First-principles data

[PET-OMAD-S (machine-learned potential)] V-Ru compound V5Ru in Cmmm: enthalpy of formation = -0.22 eV/atom